When a neutral Al vacancy in In2AlNAs2 (Imm2) (30-atom cell) is calculated with r2SCAN meta-GGA, the largest displacement magnitude among host-lattice atoms is 0.765 Å. We ran DFT (PBEsol) on neutral interstitial oxygen (O_i) in CdAs2O6 (P-31m) (27-atom cell) and found that its largest displacement magnitude among host-lattice atoms is 0.815 Å.